First-principles data

DFT-r2SCAN gives a Sr-for-Si substitution in 4H-CSi (on the 2a site with 4 C neighbours at a mean 1.88 Å) (remark: the spin is unsure) a local moment on the Sr atom (charge +1, in its PAW sphere) of 0.37 μB, a local moment on the Sr atom (charge 0, in its PAW sphere) of 0.24 μB and a local moment on the Sr atom (charge -1, in its PAW sphere) of 0.12 μB.